DFT results

Q: What does PET-OMat-S (machine-learned potential) give for a sheet of Sn3S2Te3Se (remark: doubtful: the cell and its end members may not have kept one structure)?
A: The ΔE_mix vs. isostructural 2D Sn3S2Se4 and 2D Sn3S2Te4 is -2.447 meV atom⁻¹.